Simulation summary

ordered Sn0.125Si0.875 in P-4m2, +1% biaxial strain in the (001) plane, other dimensions held | rVV10 | E(ε) − E(0): 2.378 meV atom⁻¹ | average in-plane stress (tensile positive): 1.735 GPa
ordered AlP0.5As0.5 in P-4m2, -3% biaxial strain in the (110) plane, other dimensions held | GFN1-xTB (tight binding) | E(ε) − E(0): 19.92 meV atom⁻¹ | average in-plane stress (tensile positive): -5.332 GPa
Sn2Ge7Si3 in P3m1, +4.5% shear strain between [1-100] and [11-20] | GFN1-xTB (tight binding) | E(ε) − E(0): 3.201 meV atom⁻¹ | τ_shear: 0.966 GPa
Ga2AlPAs2 in I-4m2, -0.8% biaxial strain in the (001) plane | r²SCAN | E(ε) − E(0): 1.248 meV atom⁻¹ | average in-plane stress (tensile positive): -1.077 GPa
RbCdClBr2 in P21/m, -1.5% biaxial strain in the (001) plane | r²SCAN | E(ε) − E(0): 1.044 meV atom⁻¹ | average in-plane stress (tensile positive): -0.340 GPa
ordered Mg0.5Zn0.5O in R3m, -2% biaxial strain in the (0001) plane | PET-MAD-S 1.6 (machine-learned potential) | E(ε) − E(0): 7.655 meV atom⁻¹ | average in-plane stress (tensile positive): -5.386 GPa
Li3H3I2ClBr3 in Cm, -0.5% biaxial strain in the (001) plane | r²SCAN | E(ε) − E(0): 0.118 meV atom⁻¹ | average in-plane stress (tensile positive): -0.146 GPa
LiSn2I5 in C2, +2% uniaxial strain along [100], other dimensions held | PET-OMAD-S+D3(BJ) (machine-learned potential) | E(ε) − E(0): 1.264 meV atom⁻¹ | uniaxial stress (+ tensile, − compressive): 0.565 GPa
ScAl2N3 in I-4m2, +2% uniaxial strain along [001], other dimensions held | BEEF-vdW | E(ε) − E(0): 3.435 meV atom⁻¹ | uniaxial stress (+ tensile, − compressive): 4.764 GPa
ordered Mg0.5Zn0.5Se in R-3m, -3.6% biaxial strain in the (10-10) plane | DFT-LDA | E(ε) − E(0): 25.92 meV atom⁻¹ | average in-plane stress (tensile positive): -6.355 GPa
AgCuCdSnSeS3 in P1, +3% biaxial strain in the (010) plane | r²SCAN+D3(BJ)-ATM | E(ε) − E(0): 8.897 meV atom⁻¹ | average in-plane stress (tensile positive): 2.032 GPa
Cu2HgSnS4 in I-42m, -1% uniaxial strain along [110] | PET-OMat-S (machine-learned potential) | E(ε) − E(0): 0.478 meV atom⁻¹ | uniaxial stress (+ tensile, − compressive): -0.696 GPa